Computed values

Compound	Space group	Case	Method	Remark	Result
θ-Al2O3	-	vacancy–Si complex (Vac_Al–Si_Al), lowest-energy configuration for each charge state	DFT-r2SCAN	not checked against measurements	min eig(P_ij), elastic dipole tensor, q = -2, E_F − E_VBM = 0 (positive for expansion) -19.2 eV; intermediate principal value of the elastic dipole tensor (positive = expansive) for charge state -2, Fermi level at the VBM 0.9 eV; most positive principal value of the elastic dipole tensor for charge state -2, Fermi level pinned at the VBM (positive for an expansive defect) 5.8 eV
fluorine-on-oxygen substitutional defect in amorphous indium-gallium-zinc oxide (In:Ga:Zn molar ratio of 1:1:2)	-	oxygen site, original nearest neighbors: Ga 1.82 Å, Zn 1.96 Å, Zn 1.97 Å	DD-PBE0	a learned potential made the glass; not checked against measurements; one site in one model	(+/−) defect level below the bottom of the conduction band -0.59 eV
Zr5Pt3	P63/mcm	r2SCAN structure	DFT-HSE06	-	mean Fermi velocity v_F 3.60 ×10⁵ m/s
substitutional defect Sn_Se in an unsupported InSe sheet one monolayer thick	-	-	r2SCAN+rVV10	not checked against measurements	formation energy when neutral (from α-Sn and solid Se) 2.87 eV
interstitial H in amorphous In-Ga-Zn oxide (In:Ga:Zn = 2:1:2)	-	charge +1, as a hydroxyl whose O is bonded to In at 2.14 Å, In at 2.14 Å, with the next O 1.79 Å from H	DFT-r2SCAN	a learned potential made the glass; this method's wavenumbers just missed their lab check	ν_O-H (harmonic) 3394 cm⁻¹; O–H bond distance 0.982 Å; Bader net charge on hydrogen 0.60 e
gas-phase reaction CH3CH2SH + cyclo[OSiH2OSiH2OSiH2OSiH2] → CH3CH2SSiH2OSiH2OSiH2OSiH2OH	-	second reactant: a molecular model of a siloxane ring of four Si; surface modeled: silica	transition-state theory with Eckart tunneling on r2SCAN-D4//ωB97X-D3(BJ)	not checked against measurements	log10 of the high-pressure-limit rate constant (cm³ molecule⁻¹ s⁻¹) at 100 °C -32.5; log10 of the high-pressure-limit rate constant (cm³ molecule⁻¹ s⁻¹) at 200 °C -29.0; log10 of the high-pressure-limit rate constant (cm³ molecule⁻¹ s⁻¹) at 300 °C -26.6; log10 of the high-pressure-limit rate constant (cm³ molecule⁻¹ s⁻¹) at 400 °C -25.0
clean Ru(0001) surface	-	reaction HBpin → B(pin)* + H* (HBpin = pinacolborane), supercell area of 1.01 nm²	r2SCAN+rVV10	-	d_TS(B–H) of the bond cleaved in the reaction 1.99 Å; lower bound on the magnitude of the imaginary vibrational frequency at the transition state 348 cm⁻¹; zero-point correction to the activation energy measured from the separated reactants -0.16 eV
H atom transfer from adsorbed AlH2I to the Al-terminated Al3Ti(110) surface, leaving AlHI*	-	-	optB88-vdW//rev-vdW-DF2	this method puts whole depositions too far uphill	reaction energy at infinite separation of the adsorbed species 0.08 eV
single Pb adatom on monolayer MoS2	-	-	rev-vdW-DF2	the same calculation in r2SCAN+rVV10 missed its lab check on barriers	adatom migration barrier for hopping in the most favorable direction 0.127 eV
Pt5TlP	P4/mmm	after r2SCAN structural relaxation	PBEsol + Boltzmann transport with a constant mean free path	not checked against measurements	orbital MR (B ⊥ I, Bλ = 100 T nm, three-axis average) 1.2 %; orbital MR (B ⊥ I, Bλ = 1000 T nm, three-axis average) 41 %; orbital magnetoresistance with field parallel to current (average of three axes, B times mean free path = 100 T nm) 0.40 %; orbital magnetoresistance with field parallel to current (average of three axes, B times mean free path = 1000 T nm) 11 %
bare bixbyite In2O3(111)	-	reaction MoO2Cl2 → MoO2Cl* + Cl* (dissociative adsorption), 1.78 nm² cell	r2SCAN+rVV10	not checked against measurements	adsorption energy of the reactant before it reacts (negative values mean binding) -1.88 eV; reaction energy relative to the separated reactants -2.72 eV; reaction energy for the lowest-energy site found, from separated reactants to product -3.22 eV
Nb on Mo's site beside a vacancy of Se in free-standing monolayer 2H-MoSe2	-	-	DFT-HSE06	the defect holds the carrier little better than the perfect sheet does; such values missed their lab check	(−/2−) defect level above the top of the valence band 2.33 eV; (−/2−) defect level below the bottom of the conduction band -0.35 eV; CTL (-1/-2) w.r.t. vacuum -3.39 eV